Calculated properties

| formula | system | theory | remark | Al 2p3/2 XPS binding energy referred to the vacuum level of the surface before adsorption and calibrated to a single measured peak [eV] |
|---|---|---|---|---|
| amorphous Al₂O₃ surface with F at an areal density of 7.2 atoms/nm² | surface Al atom (bonded to F and 4 O, and to O of the adsorbate; 1.8 Å below the adsorbate-free surface's top heavy atom) beside intact adsorbed CoCp(CO)2, surface coverage 0.90 nm⁻² | HSE06 ΔSCF on r2SCAN+rVV10 geometries | its lab check passed, but had no case like this; one small patch, and a learned potential made the glass; the surface is metastable, as it has a lower form; its calibration, in a metal, may not carry over; a bond of the surface opens | 81.79 |